Calculated properties

SrPdBr4 (space group I-4m2, no. 119) / r2SCAN+rVV10 / closest Pd–Br contact distance 2.45 Å / closest Sr–Br contact distance 3.16 Å
K3NaOs2O8 (space group P-3m1, no. 164) / r2SCAN / magnitude of the spin contribution to the osmium magnetic moment in the presence of SOC 0.64 Bohr magnetons / magnitude of the spin contribution to the oxygen magnetic moment in the presence of SOC 0.17 Bohr magnetons
Ba3Pd4Ag2 (space group C2/m, no. 12) / r2SCAN / heat of formation -0.43 eV atom⁻¹
Sc6Ni5Sn (space group Cmmm, no. 65) / r2SCAN / closest Sc–Ni contact distance 2.69 Å / closest Sc–Sn contact distance 2.87 Å
Sc5HfAg4 (space group P4/mmm) / r2SCAN / C_abs/V of a small sphere in water (400–700 nm) 26 μm²/μm³ / C_abs/V of a small sphere in water (700–1350 nm) 7.9 μm²/μm³
AgMnSnSe4 (space group Imma, no. 74) / r2SCAN / Sn 5p orbital occupancy per atom 2.0 / Se 4p orbital occupancy per atom 4.6 / band center ε_4p − EF of occupied Se states -3.07 eV
La8Te4SeS3 (space group R-3m, no. 166) / r2SCAN+rVV10 / main component Vzz of the EFG tensor at Se -0.60 ×10²¹ V/m² / Se-site field-gradient asymmetry parameter 0.00 / main component Vzz of the EFG tensor at S -0.15 ×10²¹ V/m² / S-site field-gradient asymmetry parameter 0.86 / magnitude of e²qQ/h at the S site 0.248 MHz / highest NQR transition frequency for S 0.138 MHz
YPSe3S (space group P-1, no. 2) / r2SCAN+rVV10 / average Bader volume of Y 15.2 Å^3 / average Bader volume of P 13.5 Å^3 / average Bader volume of Se 32.5 Å^3 / average Bader volume of S 28.5 Å^3